According to r²SCAN ΔSCF on r²SCAN+rVV10 geometries, a C atom (bonded to H, 2 C and Mg; one of 6 alike) of intact adsorbed MgCp2 on amorphous HfO2 with 6.7 OH groups/nm² (θ = 0.84 nm⁻²) (remark: its lab check passed, but had no case like this; one small patch, and a learned potential made the glass; partly dissociated, with a bond stretched by over 18%) has a C 1s binding energy (referenced to the vacuum level of the adsorbate-free surface, calibrated to one measured line) of 288.02 eV.
According to PBEsol ΔSCF on r²SCAN+rVV10 geometries, a C atom (bonded to 3 H and Si; one of 3 alike) of intact adsorbed SiHMe3 on Ir(111)-(2×2) with 0.25 ML of O in fcc sites (θ = 0.98 nm⁻²) (remark: its lab check passed, but had no case like this; at best metastable, as a reacted form is lower) has a C 1s core-level binding energy (CLBE, Fermi-level reference, aligned to one measured peak) of 283.82 eV.
According to PBEsol ΔSCF on r²SCAN+rVV10 geometries, a C atom (in C6H14NSi; bonded to 2 H and 2 C; one of 2 alike) of the adsorbed product of the step O-H* + SiMe3(NC4H8) → O-SiMe2(NC4H8)* + CH4 on α-cristobalite SiO2(101) with 4.9 single silanols per nm² (coverage 0.61 per nm²) (remark: its lab check passed, but had no case like this; the product may have lower forms) has a C 1s binding energy (referenced to the vacuum level of the adsorbate-free surface, calibrated to one measured line) of 290.45 eV.
At the r²SCAN ΔSCF on r²SCAN+rVV10 geometries level, a C atom (in C6H16NSi; bonded to 3 H and C; one of 4 alike) of reacted SiH3(NiPr2) (split into C6H16NSi (on Mo) and H (on Mo)) on bare Mo(110) surface (θ = 0.89 nm⁻²) (remark: its lab check passed, but had no case like this; other products may be lower; a charge-transfer final state, so the main line may lie higher) shows a C 1s core-level binding energy (CLBE, Fermi-level reference, aligned to one measured peak) of 284.64 eV.
According to r²SCAN ΔSCF on r²SCAN+rVV10 geometries, a C atom (in CH3; bonded to 3 H, and to Ru of the surface; one of 2 alike) of reacted InMe3 (split into CH3In (on Ru) and 2 × CH3 (on Ru)) on 0.25 ML O(hcp)/Ru(0001)-(2×2) (θ = 0.99 nm⁻²) (remark: its lab check passed, but had no case like this; other products may be lower) has a C 1s core-level binding energy (CLBE, Fermi-level reference, aligned to one measured peak) of 282.56 eV.